Calculated properties

Calculations on B1-phase AlN with Fe occupying 8.33% of cation sites (fully relaxed Al$_{44}$Fe$_4$N$_{48}$ supercell, one special quasi-random structure) with HSE06 on r2SCAN+rVV10 geometries (remark: this method missed its lab check; a structure wasn't relaxed in its final electronic state; an electronic state is unsure) yield a calculated band gap E$_g$ (counting any defect levels) of 1.91 eV.
With HSE06 on r2SCAN+rVV10 geometries, we obtain for polar orthorhombic (Pca21) ZrO2 with Y on 3.12% of the cation sites, Gd on 3.12% of the cation sites and compensating vacancies on 1.56% of the O sites (stress-free, one quasi-random Zr30YGdO63 cell) (remark: not checked against measurements; 4f levels left out) a calculated band gap E$_g$ (counting any defect levels) of 4.80 eV.
Calculations on a bilayer of GaSe-type Ga2SeTe (Se-Ga-Ga-Te from the bottom) on ZrSe2 in AbC AccA stacking (stacking listed bottom to top, anions in uppercase, layers strained to a common in-plane lattice constant) with optB86b-vdW (remark: not checked against measurements; rough, as the gap is nearly or fully closed) yield a calculated band gap E$_g$ of 0.05 eV.
With DD-PBE0 on r2SCAN+rVV10 geometries, we obtain for the 16-formula-unit anatase TiO$_2$ cell containing 1 Sc_Ti and 1 Cl_O (configuration: lowest-energy found, stress: none, space group: Pm) (remark: not checked against measurements) a calculated band gap E$_g$ of 3.61 eV.
Calculations on Sr$_5$Ti$_4$O$_{13}$:K,Ta (RP structure, 2 K_Sr and 2 Ta_Ti per 2 f.u.) (most stable of the configurations tested, unstressed, C2 space group) with r2SCAN+rVV10 (remark: not checked against measurements) yield a calculated band gap E$_g$ of 2.41 eV.
Calculations on polar orthorhombic (Pca21) HfO2 with La on 6.25% of the cation sites and Ta on 6.25% of the cation sites (clamped to the polar phase's (001) plane at 0% biaxial strain, in its own lowest orientation, one quasi-random Hf28La2Ta2O64 cell) with HSE06 on r2SCAN+rVV10 geometries (remark: not checked against measurements) yield a calculated band gap E$_g$ (counting any defect levels) of 5.31 eV.
With HSE06 on r2SCAN+rVV10 geometries, we obtain for wurtzite-structure AlN containing 16.7 at.% magnesium and 16.7 at.% hafnium relative to total cations ((0001) film biaxially strained by -3%, one Al$_{32}$Mg$_8$Hf$_8$N$_{48}$ SQS, P reversal in 48 f.u., lowest path found, path unconstrained) a calculated band gap E$_g$ (at the transition state) of 3.32 eV.
Calculations on perovskite-phase SrZrO$_3$ with 1 yttrium substituted for zirconium and 1 hydrogen interstitial for every 8 formula units (most stable of the configurations tested, unstressed, P1 space group) with DD-PBE0 on r2SCAN+rVV10 geometries (remark: not checked against measurements) yield a calculated band gap E$_g$ of 5.67 eV.
With HSE06 on r2SCAN+rVV10 geometries, we obtain for layered hexagonal (held flat) AlN with B on 16.7% of the cation sites and Lu on 16.7% of the cation sites (stress-free, one quasi-random Al32B8Lu8N48 cell) (remark: this method missed its lab check) a calculated band gap E$_g$ (counting any defect levels) of 3.47 eV.
Calculations on a perovskite-type SrZrO$_3$/BaZrO$_3$ superlattice with (111) interfaces (1 and 1 cation planes in turn, stress-free, space group Pmn21) with DD-PBE0 on r2SCAN+rVV10 geometries (remark: not checked against measurements) yield a calculated band gap E$_g$ of 5.49 eV.
With HSE06 on r2SCAN+rVV10 geometries, we obtain for Hf$_{0.5}$Zr$_{0.5}$O$_2$ + 6.25 at.% Ca (cation basis), orthorhombic Pbca, antipolar, with 3.12% of O sites empty to balance the dopant charge (coherent with the (111) plane of the polar phase at 0% biaxial strain, in its own most stable orientation, one SQS supercell (Hf$_{15}$Zr$_{15}$Ca$_2$O$_{62}$)) (remark: not checked against measurements) a calculated band gap E$_g$ (counting any defect levels) of 5.29 eV.
With HSE06 on r2SCAN+rVV10 geometries, we obtain for wurtzite-structure AlN containing 12.5 at.% lithium and 12.5 at.% tantalum relative to total cations (fully relaxed, one Al$_{36}$Li$_6$Ta$_6$N$_{48}$ SQS, uniform switching through the layered hexagonal (P6_3/mmc) structure) a calculated band gap E$_g$ (at the transition state) of 1.30 eV.
With DFT (LDA), we obtain for polar Pca2₁ HfO$_2$ with cation-site fractions of 12.5% Al and 6.25% W (fully relaxed Hf$_{26}$Al$_4$W$_2$O$_{64}$ supercell, one special quasi-random structure) (remark: not checked against measurements) a calculated band gap E$_g$ (counting any defect levels) of 2.19 eV.
Calculations on rock salt GaN with Mg on 25% of the cation sites and Sn on 25% of the cation sites (stress-free, one quasi-random Ga24Mg12Sn12N48 cell) with DFT (LDA) (remark: the same calculation in HSE06 missed its lab check) yield a calculated band gap E$_g$ (counting any defect levels) of 1.28 eV.
With HSE06 on r2SCAN+rVV10 geometries, we obtain for wurtzite AlN with B on 8.33% of the cation sites and Y on 8.33% of the cation sites (stress-free, one quasi-random Al40B4Y4N48 cell, uniform polarization reversal through the layered hexagonal structure) a calculated band gap E$_g$ (at the transition state) of 3.79 eV.
With HSE06 on r2SCAN+rVV10 geometries, we obtain for Ti-doped polar orthorhombic ZrO$_2$ (Pca2₁) with Ti on 12.5% of cation sites ((111) film biaxially strained by -2%, one Zr$_{28}$Ti$_4$O$_{64}$ SQS, P reversal in 32 f.u., lowest path found, path unconstrained) a calculated band gap E$_g$ (at the transition state) of 4.69 eV.
Calculations on t-phase Hf$_{0.5}$Zr$_{0.5}$O$_2$ (P42/nmc) doped with 12.5% Ta (cation-site basis) and 6.25% N (anion-site basis) (fully relaxed Hf$_{14}$Zr$_{14}$Ta$_4$O$_{60}$N$_4$ supercell, one special quasi-random structure) with DFT (LDA) (remark: not checked against measurements) yield a calculated band gap E$_g$ (counting any defect levels) of 3.36 eV.
With HSE06 on r2SCAN+rVV10 geometries, we obtain for S-substituted polar orthorhombic HfO$_2$ (Pca2_1) with S on 6.25% of the anion sites (uniform switching with interconversion of polar and spacer layers, Hf$_{32}$O$_{60}$S$_4$ supercell, no external stress) a calculated band gap E$_g$ (at the transition state) of 4.06 eV.
Calculations on layered hexagonal (held flat) GaN with Gd on 33.3% of the cation sites (clamped to the wurtzite phase's (0001) plane at +3% biaxial strain, one quasi-random Ga32Gd16N48 cell) with DFT-r2SCAN (remark: the same calculation in HSE06 missed its lab check; 4f levels left out) yield a calculated band gap E$_g$ (counting any defect levels) of 1.54 eV.
Calculations on monoclinic (P21/c) HfO2 with N on 3.12% of the anion sites and compensating vacancies on 1.56% of the O sites (clamped to the polar phase's (001) plane at 0% biaxial strain, in its own lowest orientation, Hf32O61N2 cell) with DFT-r2SCAN (remark: not checked against measurements) yield a calculated band gap E$_g$ (counting any defect levels) of 4.04 eV.
Calculations on tetragonal (P42/nmc) HfO2 with La on 6.25% of the cation sites and compensating vacancies on 1.56% of the O sites, with the dopants filling adjacent cation planes in turn, normal to the polar phase's c axis (stress-free, Hf30La2O63 cell) with DFT-HSE06 (remark: not checked against measurements; the tetragonal cell is distorted, and is tetragonal only on average) yield a calculated band gap E$_g$ (counting any defect levels) of 5.91 eV.
With DFT-PBEsol, we obtain for non-polar orthorhombic (Pbcn) Hf0.75Zr0.25O2 with Sc on 6.25% of the cation sites and compensating vacancies on 1.56% of the O sites (stress-free, one quasi-random Hf23Zr7Sc2O63 cell) (remark: not checked against measurements) a calculated band gap E$_g$ (counting any defect levels) of 3.88 eV.
Calculations on Pca2₁ HfO$_2$ with 6.25% Er on cation sites, compensated by vacancies on 1.56% of O sites (+2% biaxially strained (111) film, disorder represented by a single Hf$_{30}$Er$_2$O$_{63}$ SQS, concerted polarization flip along the tetragonal pathway) with HSE06 on r2SCAN+rVV10 geometries (remark: the tetragonal structure is distorted; 4f levels left out) yield a calculated band gap E$_g$ (at the transition state) of 5.40 eV.
With HSE06 on r2SCAN+rVV10 geometries, we obtain for polar o-phase (Pca21) ZrO$_2$ containing uncompensated O vacancies at a site concentration of 3.12% ((001) thin film, ε$_{biaxial}$ = 0%, Zr$_{32}$O$_{62}$ supercell, coherent switching by interchange of the polar and spacer layers) a calculated band gap E$_g$ (at the transition state) of 1.98 eV.
Calculations on zinc blende AlN with Mg on 8.33% of the cation sites and Ge on 8.33% of the cation sites (stress-free, one quasi-random Al40Mg4Ge4N48 cell) with DFT-PBEsol (remark: the same calculation in HSE06 missed its lab check) yield a calculated band gap E$_g$ (counting any defect levels) of 2.34 eV.
Calculations on wurtzite Al$_{0.75}$Sc$_{0.25}$N with 8.33% Ti on the cation sublattice and 8.33% C on the anion sublattice (no applied stress, one quasirandom Al$_{32}$Sc$_{12}$Ti$_4$C$_4$N$_{44}$ supercell, lowest-energy route found for polarity inversion of 48 f.u., path unconstrained) with HSE06 on r2SCAN+rVV10 geometries yield a calculated band gap E$_g$ (at the transition state) of 3.33 eV.
Calculations on P42/nmc-phase Hf$_{0.5}$Zr$_{0.5}$O$_2$ whose cation sites are 6.25% Ag and whose O sites are 4.69% vacant, the vacancies compensating the dopant (fully relaxed Hf$_{15}$Zr$_{15}$Ag$_2$O$_{61}$ supercell, one special quasi-random structure) with DFT-PBEsol (remark: not checked against measurements; the tetragonal cell is distorted, and is tetragonal only on average) yield a calculated band gap E$_g$ (counting any defect levels) of 3.00 eV.
Calculations on polar orthorhombic (Pca21) HfO2 with Y on 6.25% of the cation sites and compensating vacancies on 1.56% of the O sites ((001) film at 0% biaxial strain, one quasi-random Hf30Y2O63 cell, lowest unconstrained path found for polarization reversal in 32 formula units) with HSE06 on r2SCAN+rVV10 geometries yield a calculated band gap E$_g$ (at the transition state) of 5.26 eV.
With HSE06 on r2SCAN+rVV10 geometries, we obtain for Mg/W co-doped rocksalt AlN with 12.5% Mg and 4.17% W on the cation sites (fully relaxed Al$_{40}$Mg$_6$W$_2$N$_{48}$ supercell, one special quasi-random structure) (remark: this method missed its lab check) a calculated band gap E$_g$ (counting any defect levels) of 2.02 eV.
Calculations on polar orthorhombic ZrO$_2$ (space group Pca2₁) ((101) thin film, +3% biaxial misfit strain, collective polarization reversal passing through the tetragonal structure) with HSE06 on r2SCAN+rVV10 geometries (remark: the tetragonal structure is distorted) yield a calculated band gap E$_g$ (at the transition state) of 5.63 eV.
Calculations on rock-salt MgO:Zr,Li with 2 Zr_Mg and 4 Li_Mg in 16 formula units (lowest-energy arrangement identified, zero stress, space group C2/m) with DD-PBE0 on r2SCAN+rVV10 geometries (remark: not checked against measurements) yield a calculated band gap E$_g$ of 7.29 eV.
Calculations on polar orthorhombic (Pca21) HfO2 with S on 3.12% of the anion sites (stress-free, Hf32O62S2 cell) with DFT-HSE06 (remark: not checked against measurements) yield a calculated band gap E$_g$ (counting any defect levels) of 4.16 eV.